r²SCAN gives CrAu14Ge [Amm2] a sizes of spin moments (with spin-orbit coupling, Cr) of 3.80 μB.
r2SCAN+U gives Ba4CaMo3O12 [Immm] a volume of 14 Å³ per atom.
r2SCAN+rVV10 shifted to the HSE06 gap predicts that Cs4AuICl2 [No. 139] has a refractive index at long wavelengths of 1.76, an electronic permittivity of 3.09, a refractive index at 589 nm of 1.82, a birefringence at long wavelengths of 0.007, a birefringence at 589 nm of 0.016 and a Abbe number of 16.
HSE06 gives Sc3AsP2 [No. 62] a calculated band gap of 0.0 eV.
r²SCAN predicts that K2SnSi3O9 [P63/m] has a bulk modulus of 79 GPa.
r²SCAN gives PaU2O8 [Pmma] an electron density of states mass of 27 m_e, an effective density of conduction states at 300 K of 3.6e+21 per cm³, a distance to the next conduction band of its spin of 0.00 eV, a hole density of states mass of 26 m_e, an effective density of valence states at 300 K of 3.3e+21 per cm³ and a distance to the next valence band of its spin of 0.00 eV.
r2SCAN+rVV10 gives 1T-IrTe2 a states at the Fermi level per eV per atom of its element (Ir 5d) of 0.45, a states at the Fermi level per eV per atom of its element (Te 5s) of 0.013 and a states at the Fermi level per eV per atom of its element (Te 5p) of 0.58.
r²SCAN predicts that Ta2NbO6 [P42/mnm] has a mean Bader charge (Ta) of 2.81 e, a mean Bader charge (Nb) of 2.07 e and a mean Bader charge (O) of -1.28 e.
r2SCAN+rVV10 predicts that C22H22CoN4O6 [P-1] has a calculated band gap of 1.5 eV.
r²SCAN predicts that LaRuIr2Al4 intermetallic [No. 166] has a mean Bader basin volume (La) of 23.8 Å³, a mean Bader basin volume (Ru) of 20.9 Å³, a mean Bader basin volume (Ir) of 31.7 Å³ and a mean Bader basin volume (Al) of 7.7 Å³.
r2SCAN+U predicts that the cesium rubidium neptunium fluoride CsRb2NpF6 [No. 12] has a sizes of spin moments (with spin-orbit coupling, Np) of 3.32 μB and a net spin moment (with spin-orbit coupling) of 3.88 μB per formula unit.
r2SCAN+rVV10 gives Ag2SeBr5 [No. 63] a states at the Fermi level per eV per atom of its element (Ag 4d) of 0.004, a states at the Fermi level per eV per atom of its element (Se 4p) of 0.25 and a states at the Fermi level per eV per atom of its element (Br 4p) of 0.046.